Computed values

WGeSi (No. 107), at 12 GPa by PET-OMat-S (machine-learned potential) → average volume per atom 13.7 Å³/atom